Computed values

compound	space group	theory	remark	excess enthalpy over a mechanical mixture of Pm Cd3Zn3S2Se4 and Pm Cd3Zn3S2Te4 [meV/atom]
Cd3S2SeTe3Zn3	Pm	HSE06	doubtful: it includes the strain energy of another functional's geometry	-1.087
Cd3S2Se2Te2Zn3	Pm	HSE06	doubtful: it includes the strain energy of another functional's geometry	0.859